Calculated properties

formula & space group & theory & remark & WO$_3$–MoO$_3$ mixing energy (P6/mmm endmembers as reference) [meV/atom] \\
\hline
Mo$_2$WO$_9$ & Cmmm & DFT-r2SCAN & doubtful: the cell and its end members may not have kept one structure & 0.943 \\